- Ti2V2O7 [Ima2]: PBE+U magnetic moment 0.36 Bohr magnetons per atom
- rock salt HgTe [Fm-3m]: PBEsol shear sound speed (polycrystalline) 1.412 km s⁻¹, elastic-constant Debye temperature T_D 157.4 K [observed: HgTe (F-43m): Debye temperature 147.5 K]